Simulation summary

formula; system; theory; Ta-F distance (bond that the reaction breaks) [Å]; Ta-F Mayer bond order (bond that the reaction breaks); Al-C distance (bond that the reaction breaks) [Å]; Al-C Mayer bond order (bond that the reaction breaks); Ta-C distance (bond that the reaction forms) [Å]; Ta-C Mayer bond order (bond that the reaction forms)
product-side complex on the gas-phase ligand-exchange pathway from Ta(CH3)2F3 + Al(CH3)3 to Ta(CH3)3F2 + Al(CH3)2F; S = 0; ωB97X-D3(BJ); 2.27; 0.28; 3.69; 0.00; 2.14; 1.12